First-principles data

Fe3Zn (R-3m), no spin
functional: WC
N(E) within ~0.4 eV of EF: 1.446 states/eV per atom